HSE06 on r²SCAN geometries run on 3C-SiC (space group F-43m) doped with 1.5×10²¹ cm⁻³ Se occupying 3.12% of the C sites, periodic dopants in the neutral charge state, lattice vectors of the r2SCAN-relaxed undoped host, spin-orbit effects omitted (remark: not checked against measurements) finished: Bloch character of the unfolded band at the Fermi energy = 60 %, Se character of the band at the Fermi surface = 4.3 %, contribution of the replaced host atom to the band at the Fermi surface before doping = 0.9 %